{"formula": "IrIn2", "sg": "Fm-3m, No. 225", "xc": "DFT (PBEsol)", "density of states within about 0.4 eV of the Fermi energy [states/eV per atom]": 0.477, "Hill shear modulus [GPa]": 34.84, "Hill Young's modulus EH [GPa]": 95.33, "elastic constant C11 [GPa]": 165.3, "elastic constant C12 [GPa]": 98.28, "elastic constant C44 [GPa]": 35.76}
{"formula": "Rh2PtSn", "sg": "P4/mmm", "case": "neutral Pt vacancy, 32-atom cell", "xc": "DFT (PBEsol)", "density of states within about 0.4 eV of the Fermi energy [states/eV per atom]": 0.892}
{"formula": "Ti2TaAlC2", "sg": "P-3m1", "case": "Cd substituting for Al, 25% Cd", "xc": "SCAN", "density of states within about 0.4 eV of the Fermi energy [states/eV per atom]": 0.358}
{"formula": "Mg6ZnIn2", "sg": "P-62m, No. 189", "case": "point defect In_{Mg}⁰ (13-fold site), 27-atom supercell", "xc": "HSEsol", "density of states within about 0.4 eV of the Fermi energy [states/eV per atom]": 0.343}
{"formula": "Ta2Nb5", "sg": "C2/m, No. 12", "xc": "r2SCAN+SOC", "density of states within about 0.4 eV of the Fermi energy [states/eV per atom]": 1.302}
{"formula": "L10 TaIr", "case": "point defect Nb_{Ta}, Nb doping level: 6.25%", "xc": "HSE06 hybrid DFT", "density of states within about 0.4 eV of the Fermi energy [states/eV per atom]": 0.599}
{"formula": "MnIn2S2Se2", "sg": "Cm, No. 8", "xc": "DFT (PBEsol)", "density of states within about 0.4 eV of the Fermi energy [states/eV per atom]": 0.171, "highest spin magnetic moment among all atomic sites [μ_B]": 3.831}
{"formula": "TiW", "sg": "Pmmn", "case": "neutral Ti vacancy (next to 8 Ti and 6 W), 32-atom cell", "xc": "HSE12", "density of states within about 0.4 eV of the Fermi energy [states/eV per atom]": 0.673}
{"formula": "LaCu2SnSb", "sg": "Cmme", "case": "Pd substituting for Cu (5-fold site), 1 in 12", "xc": "r2SCAN+SOC", "density of states within about 0.4 eV of the Fermi energy [states/eV per atom]": 0.216}
{"formula": "tetragonal YC2", "sg": "I4/mmm", "case": "Nb substituting for Y, 1 in 8", "xc": "DFT-LDA", "density of states within about 0.4 eV of the Fermi energy [states/eV per atom]": 0.279}
{"formula": "YNb2Pd9", "sg": "P4/mmm, No. 123", "case": "point defect Vac_{Pd}⁰ (site 2 of 4), 24-atom supercell", "xc": "DFT (PBEsol)", "density of states within about 0.4 eV of the Fermi energy [states/eV per atom]": 0.708}
{"formula": "Nb2GaC MAX phase", "sg": "P63/mmc", "case": "Ti substituting for Nb, 1 in 16", "xc": "r2SCAN+SOC", "density of states within about 0.4 eV of the Fermi energy [states/eV per atom]": 0.384}